DFT results

1. InMg₂Sm₃ (#123): r2SCAN (remark: 4f moments left out; the magnetic order is undecided) largest local moment 0.09 Bohr magnetons, saturation magnetisation μ_0M_s 0.03 T, modulus of the electron spin polarization P(EF) 13 %
2. BiO₁₂Y₆ (#148): r2SCAN largest local moment 0.16 Bohr magnetons, saturation magnetisation μ_0M_s 0.04 T, modulus of the electron spin polarization P(EF) 100 %, min(E_non-FM) − EFM 14 meV per magnetic atom
3. Ba₂Mo₃O₁₀ (#12): r2SCAN+U largest local moment 0.51 Bohr magnetons, saturation magnetisation μ_0M_s 0.00 T, min(E_non-FM) − EFM -58 meV per magnetic atom
4. Hg₂Te₂Y₇ (#44): r2SCAN+rVV10 (remark: the magnetic order is undecided) largest local moment 0.21 Bohr magnetons, saturation magnetisation μ_0M_s 0.00 T, modulus of the electron spin polarization P(EF) 0.00 %, min(E_non-FM) − EFM -4 meV per magnetic atom
5. Mn₂O₅Sm (#55): r2SCAN (remark: 4f moments left out) largest local moment 3.15 Bohr magnetons, saturation magnetisation μ_0M_s 0.00 T, min(E_non-FM) − EFM -27 meV per magnetic atom
6. FeGeO3 clinopyroxene (C2/c): r2SCAN+U largest local moment 3.49 Bohr magnetons, saturation magnetisation μ_0M_s 0.00 T, min(E_non-FM) − EFM -3 meV per magnetic atom
7. C₂FeY₂ (#62): r2SCAN largest local moment 1.91 Bohr magnetons, saturation magnetisation μ_0M_s 0.10 T, modulus of the electron spin polarization P(EF) 6 %, min(E_non-FM) − EFM -76 meV per magnetic atom
8. Cu2As2O7 (C2/m): r2SCAN+U largest local moment 0.74 Bohr magnetons, saturation magnetisation μ_0M_s 0.00 T, min(E_non-FM) − EFM -13 meV per magnetic atom